Formula, Space group, System, Theory, Volume [Å³/atom]
monoclinic ordered Ta₁.₅Nb₀.₅O₅, No. 8, -, r2SCAN, 13.9
rhombohedral Ga₂Sr₃O₆, No. 167, -, MACE-MPA-0 (machine-learned potential), 16.0
tetragonal PdCo₅, No. 123, -, SevenNet-l3i5 (machine-learned potential), 11.9
monoclinic CuP₂MoSe₆, No. 5, -, r2SCAN+rVV10, 22.8
orthorhombic AuUCsSe₃, No. 63, -, PET-OMat-S (machine-learned potential), 31.1
monoclinic ScBr₂I, No. 12, -, HSE06+D3, 34.8
Co4Ni3, I4/mmm, -, PBEsol, 10.4
Fe8Ag, I4/mmm, -3.6% biaxial strain in the (001) plane, PET-OMat-S (machine-learned potential), 12.1
triclinic Ni₃CoTi₄, No. 2, "P1̄ ordered phase, 50% dissimilar pairs", r2SCAN+rVV10, 13.2
tetragonal In₄Pt₃IrSr₂, No. 115, -, r2SCAN+SOC, 22.9
rhombohedral ordered In₀.₄Al₀.₆P, No. 160, -2% biaxial strain parallel to (0001), GFN1-xTB (tight binding), 22.8
Bi8O8Te3S, P4/mmm, -, r2SCAN, 19.8
tetragonal Zn₂FeMn, No. 139, P = 3 GPa, SevenNet-l3i5 (machine-learned potential), 12.8
trigonal PtSn₂VSe₈, No. 156, +1.6% uniaxial deformation along [0001], rVV10, 24.5
triclinic SnTiMg₄O₈, No. 2, -0.5% biaxial strain parallel to (001), rigid-ion Morse (force field), 12.2
monoclinic CdPb₃SeTe₃, No. 8, P = 2 GPa, r2SCAN, 30.6